Computed values

At the PBEsol level, a neutral N-site vacancy (next to 4 Ti and 2 Zr) in orthorhombic ZrTiN (space group No. 65) (24-atom simulation cell) shows an average DOS within approximately ±0.4 eV of the Fermi level of 0.659 states/eV per atom.